A neutral missing tungsten atom in a sheet of ordered W0.5Mo0.5Se0.5Te1.5 (36-atom cell) was studied in r²SCAN (remark: doubtful), where its E_vac − E_F equals 4.79 eV.

A (100)-oriented slab of ZnHfMg (about 8 Å thick, with In for the outermost Mg) was studied in HSE (remark: doubtful: this k-mesh is coarse for a metal), where its E_vac − E_F equals 4.02 eV.

the (110) tetragonal Cu5Rh surface (P4/mmm, tetragonal) (5.5 Å film) was studied in GGA-PBEsol, where its E_vac − E_F equals 4.85 eV.

A (110) film of HfPtNiIn (about 9 Å thick, with Cd for the outermost In) was studied in rMS-RPBEl, where its E_vac − E_F equals 4.07 eV.